Simulation summary

r²SCAN+SOC predicts that Li$_{2}$RbF$_{3}$ (No. 71) has an E$_{f}$ of -3.06 eV/atom. GGA-PBEsol predicts that Zr$_{3}$N (P$\bar{3}$1c, trigonal) has an E$_{f}$ of -1.02 eV/atom. r²SCAN+rVV10 predicts that Hf$_{5}$S$_{8}$Se$_{2}$ (C2/m, monoclinic) has an E$_{f}$ of -1.81 eV/atom. HSE predicts that Mn3Co3Si2 (R3m) (remark: doubtful: it includes the strain energy of another functional's geometry) has an E$_{f}$ of -0.26 eV/atom. LDA gives Ga2PAs (R-3m) an E$_{f}$ of -0.21 eV/atom. r²SCAN gives TaMo$_{10}$ (C2/m, monoclinic) an E$_{f}$ of -0.05 eV/atom. PET-OMat-S (machine-learned potential) gives Co$_{2}$Ag$_{2}$Cu (C2/m, monoclinic) an E$_{f}$ of 0.30 eV/atom. vdW-DF2 predicts that Sc$_{5}$Co (C2/m, monoclinic) (remark: doubtful: it includes the strain energy of another functional's geometry) has an E$_{f}$ of -0.14 eV/atom.